Calculated properties

Calculations on CoV (space group Pm-3m, No. 221) with SCAN yield a ⟨vF⟩ of 3.193 10⁵ m/s, a spin polarization ratio near the Fermi energy of 50.86 % and a maximum spin magnetic moment on a single atom of 1.548 μB. Calculations on L12 FePd3 (space group Pm-3m) (at 5 GPa) with DFT-PBEsol (remark: doubtful) yield a ⟨vF⟩ of 2.748 10⁵ m/s. With TPSS, we obtain for Au2SnSb (space group P-6m2) (remark: doubtful) a ⟨vF⟩ of 8.252 10⁵ m/s. Calculations on LaNiO2 (space group R-3m, No. 166) with DFT-PBEsol yield a ⟨vF⟩ of 0.909 10⁵ m/s and a maximum spin magnetic moment on a single atom of 0.830 μB. Calculations on B2 IrAl (space group Pm-3m, No. 221) (+1.5% uniaxial strain along [001]) with DFT-r2SCAN (remark: doubtful) yield a ⟨vF⟩ of 4.215 10⁵ m/s. With DFT-r2SCAN, we obtain for CsCl-type YSb (space group Pm-3m) (remark: doubtful) a ⟨vF⟩ of 3.619 10⁵ m/s. With r2SCAN+rVV10, we obtain for B2 TiIr (at 12 GPa) (remark: doubtful) a ⟨vF⟩ of 3.036 10⁵ m/s. With LDA (VWN), we obtain for CrAl2 (space group P6/mmm) (remark: doubtful) a ⟨vF⟩ of 2.288 10⁵ m/s.